Simulation summary

With r2SCAN, we obtain for BaV₂Se₄ (I422, #97) a net spin moment of 0.00 Bohr magnetons per atom.